Calculated properties

When SrB2O3F2 (P321) is calculated with HSE06 hybrid DFT, the magnetization M is 0.00 μB per atom.

We ran r2SCAN+U on RuScNi<sub>2</sub>O<sub>6</sub> (R3) and found that its highest magnetic moment on any atom is 1.63 μ_B and its J<sub>s</sub> is 0.33 T.